First-principles data

Crystal  Space group  Case  experiment  Method  Remark  Conduction band minimum below the vacuum level [eV]
CdI2  -  Ga substituting for Cd in a sheet, 1 in 12  -  PBE  -  5.17
Al3P2As  Imm2  (010) surface, 5.9 Å film  -  r²SCAN  -  5.03
gallium antimonide  -  slab model of the (110) surface, approximately 9 Å thick, with As on the outermost Sb sites  -  LDA  -  4.35
maslovite (PtBiTe)  -  (0 0 1) slab, 6.8 Å thick layer  -  optB88-vdW  -  4.30
titania (0 0 1)  Pnma, #62  4.5 Å thick layer  TiO2 (phase not stated): electron affinity = 4.1 eV (from conduction band minimum versus vacuum)  PBEsol  -  4.17
θ-aluminum oxide (1 0 0)  -  11.6 Å thick layer  Al2O3 (phase not stated): electron affinity = 1 eV  HSE06@PBE  -  2.30
PbZrBr6  P312, #149  2D form, 1-layer slab  -  LDA  -  4.51
Ga2NAs (11-20)  P3m1, #156  3.6 Å thick layer  -  PBE  -  3.09
CsSrBr3  Pnma  (001) surface, 8.1 Å film  -  HSE06@PBE  -  1.92
In3PAs2  Imm2  (100) surface, 8.5 Å film  -  HSE06  -  3.70
Al2Ga4Se3S3  -  2D form  -  PBE  doubtful  3.75
magnesium tantalate (1 1 0)  Pmn21, #31  8.9 Å thick layer  -  PBEsol  -  5.26